Task: estimate the HSE06 result for interstitial hydrogen near the interface of a HfO2 layer on In-terminated InP(001) (4.3 Å into the amorphous HfO2 from interface 1, the upper cation-terminated (001) face of InP against HfO2, bonded to 1 O at charge +1, bonded to 3 Hf at charge -1) (remark: one site in one model).
Answer: total spin magnetic moment (q = +1) 0.00 Bohr magnetons, shortest bond distance from the H atom, to a neighbouring O, charge state +1 0.964 angstrom and IAO charge on the hydrogen atom (q = +1) 0.38 e

Q: What does HSE06 give for an O vacancy near the interface of SiO2 on 4H-SiC(1-100) (0.4 Å into the amorphous SiO2 from interface 1, at a site bonded to 2 Si) (remark: one site in one model; its rebonding leaves an atom further out short of a bond; involves a charge that breaks a bond of the interface's own)?
A: The total spin magnetic moment (q = -1) is 1 Bohr magnetons, the minimum Si–Si distance across the vacancy (q = -1) is 3.87 angstrom and the largest local magnetic moment by Hirshfeld analysis, on Si, charge state -1 is 0.57 Bohr magnetons.

Task: estimate the HSE06 result for the Si3≡Si• center with its central Si replaced by B near the interface between HfO2 and Si(001) (0.7 Å into the Si from interface 2, the lower (001) face of Si against HfO2) (remark: one site in one model).
Answer: total spin magnetic moment (q = -1) 1 Bohr magnetons, shortest bond distance from the B atom, to a neighbouring Si, charge state -1 2.011 angstrom, IAO charge on the boron atom (q = -1) -0.77 e and largest local magnetic moment by Hirshfeld analysis, on B, charge state -1 0.41 Bohr magnetons

Task: estimate the HSE06 result for an O vacancy near the interface of SiO2 on Si0.75Ge0.25(110) strained to Si (5.1 Å into the amorphous SiO2 from interface 1, at a site bonded to 2 Si) (remark: one site in one model).
Answer: total spin magnetic moment (q = 0) 0.00 Bohr magnetons and minimum Si–Si distance across the vacancy (q = 0) 2.39 angstrom

Task: estimate the HSE06 result for a gallium vacancy near the interface of Al2O3 with the (110) surface of In0.5Ga0.5As (5.0 Å into the In0.5Ga0.5As from interface 1, the upper (110) face of In0.5Ga0.5As against Al2O3, at a site bonded to 4 As) (remark: one site in one model).
Answer: total spin magnetic moment (q = -1) 0.00 Bohr magnetons and minimum As–As distance across the vacancy (q = -1) 3.59 angstrom

Task: estimate the HSE06 result for Zn on Si's site near the interface of amorphous SiO2 on amorphous InGaZnO4 (1.0 Å into the amorphous SiO2 from interface 1, at a site bonded to 4 O) (remark: one site in one model).
Answer: total spin magnetic moment (q = -2) 0.00 Bohr magnetons, shortest bond distance from the Zn atom, to a neighbouring O, charge state -2 1.847 angstrom and IAO charge on the zinc atom (q = -2) 1.51 e

Q: What does HSE06 give for a Ge vacancy defect near the (001) Ge/HfO2 interface (3.2 Å into the Ge from interface 1, the upper (001) face of Ge against HfO2, at a site bonded to 4 Ge) (remark: one site in one model)?
A: The total spin magnetic moment (q = +4) is 0.00 Bohr magnetons and the minimum Ge–Ge distance across the vacancy (q = +4) is 3.59 angstrom.

Q: What does HSE06 give for Mg on Ga's site with added H near the interface of Si3N4 on the polar faces of GaN (5.9 Å into the GaN from interface 1, the Ga face, (0001), of GaN against Si3N4) (remark: one site in one model)?
A: The total spin magnetic moment (q = 0) is 0.00 Bohr magnetons.